DFT results

## defective TiO₂ (structure type α-PbO₂) with 1 O missing and 1 Ti substituted by Sr in 16 f.u., lowest-energy configuration found, zero stress, space group P1
r2SCAN+rVV10 results
remark: not checked against measurements; the α-PbO2-type cell is partly reconstructed; the α-PbO2-type cell's phonons weren't tested
mean bond distance around Ti: 1.932 Å
ECoN(Ti): 5.3
mean bond distance around Sr: 2.459 Å
ECoN(Sr): 6.3

## anatase-phase TiO₂ in which 2 La and 1 Mo replace Ti atoms in a cell of 8 formula units, lowest-energy configuration found, zero stress, space group P1
r2SCAN+rVV10 results
remark: not checked against measurements; the anatase cell is probably only metastable; the anatase cell is partly reconstructed
mean bond distance around Ti: 1.925 Å
shortest Ti bond length: 1.795 Å
ECoN(Ti): 5.3
largest deviation of Ti from its ideal lattice site: 0.85 Å
mean bond distance around La: 2.426 Å
shortest La bond length: 2.282 Å

## Al/V co-substituted anatase TiO₂ with 1 Al and 1 V on the Ti sublattice per 8 f.u., lowest-energy configuration found, zero stress, space group P2
r2SCAN+rVV10 results
remark: not checked against measurements
mean bond distance around Ti: 1.938 Å
shortest Ti bond length: 1.883 Å
ECoN(Ti): 5.9
largest deviation of Ti from its ideal lattice site: 0.10 Å
mean bond distance around Al: 1.901 Å
shortest Al bond length: 1.860 Å

## anatase TiO₂:Al,Li (2 Al replacing Ti, 2 interstitial Li, 8-formula-unit cell), minimum-energy configuration among those examined, no residual stress, sp. gr. P4̄m2
r2SCAN+rVV10 results
remark: not checked against measurements
mean bond distance around Ti: 1.948 Å
shortest Ti bond length: 1.926 Å
ECoN(Ti): 6
largest deviation of Ti from its ideal lattice site: 0.02 Å
mean bond distance around Al: 1.905 Å
shortest Al bond length: 1.887 Å